formula; method; remark; thermochemical reaction threshold ΔE(0 K) [eV]
CFClI⁻ + F dissociation channel of electron attachment to an isolated CF2ClI molecule; ωB97M-V//ωB97X-D3(BJ); not checked against measurements; 2.55